Calculated properties

When LiYPdGe (space group F-43m) (on the lattice of LiYPdSn) is calculated with hybrid DFT (HSE06), the theoretical VBM–CBM gap is 0.42 eV. When CaAl<sub>2</sub>SnO<sub>6</sub> (space group R3) is calculated with HLE16, the average electron effective mass is 0.50 mₑ. We ran r2SCAN+D3(BJ)+SOC on TiMoSi (space group Ima2) and found that its ΔE<sub>f</sub> is -0.62 eV/atom. We ran DFT (PBEsol) on Cd2SnS2Se (space group P3m1) (on the lattice of Pb2SnS2Se) and found that its mean NN distance is 2.661 angstrom and its Cd-site bond length averaged over the 6 nearest neighbours is 2.958 angstrom. We ran MACE-MPA-0 (machine-learned potential) on CsRb<sub>2</sub>NbSe<sub>3</sub>Te (space group Cm) and found that its ΔE<sub>f</sub> is -1.06 eV/atom. We ran DFT (r2SCAN) on CsRb<sub>3</sub>K<sub>2</sub>As<sub>2</sub> (space group P3m1) (at 3 GPa) and found that its lattice parameter along the a axis is 5.600 angstrom, its unit-cell parameter c is 10.44 angstrom, its theoretical density is 3.615 g cm⁻³, its mean NN distance is 3.343 angstrom, its smallest first-neighbour distance of arsenic is 3.233 angstrom and its longest center-to-vertex distance in the As coordination polyhedron is 3.692 angstrom. When La2NiCu (space group Amm2) is calculated with DFT (LDA), the D(E) averaged from about 0.2 eV below to about 0.2 eV above E<sub>F</sub> is 0.988 states/eV per atom and the Fermi velocity averaged over the Fermi surface is 2.839 10⁵ m/s. When SrZrSb (space group I4/mmm) is calculated with DFT (PBEsol), the theoretical VBM–CBM gap is 0.00 eV. When Rb<sub>2</sub>Li<sub>2</sub>OBr<sub>2</sub> (space group I4/mmm) is calculated with MACE-MPA-0 (machine-learned potential), the bulk modulus is 17 GPa. When LuHfN (space group P-6m2) is calculated with LDA (VWN), the D(E) averaged from about 0.2 eV below to about 0.2 eV above E<sub>F</sub> is 0.386 states/eV per atom. When AgPt<sub>7</sub>Ge<sub>2</sub> (space group Cm) is calculated with DFT (r2SCAN) (remark: without LO-TO splitting), the highest Γ-point phonon frequency is 254 cm⁻¹. When MgCd3Zn2Se6 (space group P3m1) (+2.4% biaxial strain in the (11-20) plane, other dimensions held) is calculated with DFT (r2SCAN) (remark: without LO-TO splitting), the highest Γ-point phonon frequency is 291 cm⁻¹. When MgLaZn (space group P-62m) is calculated with DFT (r2SCAN), the D(E) averaged from about 0.2 eV below to about 0.2 eV above E<sub>F</sub> is 0.830 states/eV per atom, the VRH shear modulus G is 21.73 GPa, the modulus of elasticity (Hill average) is 56.17 GPa, the c<sub>11</sub> is 63.06 GPa, the c<sub>12</sub> is 32.85 GPa and the c<sub>13</sub> is 34.48 GPa. When BeSe (space group P4/nmm) is calculated with r2SCAN+rVV10, the atomic volume is 18.7 Å³ per atom. When InAlB<sub>2</sub>N<sub>4</sub> (space group Pm) is calculated with MS-PBEl, the average electron effective mass is 0.36 mₑ. When ZnWN<sub>2</sub> (space group P6<sub>3</sub>/mmc) is calculated with SevenNet-l3i5 (machine-learned potential), the lowest optical phonon frequency at Γ (imaginary shown as negative) is -29.81 cm⁻¹.